DFT results

According to r²SCAN+rVV10, monoclinic La5 Te7 (C2/m, no. 12) has an avg. Bader charge (La) of 1.70 e and an avg. Bader charge (Te) of -1.21 e. At the r2SCAN meta-GGA level, tetragonal Cu1 Er1 Sb2 (P4/nmm, no. 129) shows an avg. Bader charge (Er) of 1.61 e, an avg. Bader charge (Cu) of -0.11 e and an avg. Bader charge (Sb) of -0.75 e.